Crystal, Space group, Method, Remark, Result
AlNbPt2, P4/mmm, PET-OMAD-S (machine-learned potential), without LO-TO splitting, top optical phonon 327 cm-1
CaZnO2, P4/mmm, rigid-ion Morse (force field), doubtful: the cell and its end members may not have kept one structure, energy of mixing from CaO and ZnO in the Fm-3m structure 200.3 meV/atom
Cu2AuIn, P4/mmm, optPBE-vdW, -, energy of formation -0.03 eV/atom
Lu2MoO6, I-42m, PBEsol, doubtful, hole mass (harmonic mean over directions) 2.080 m_e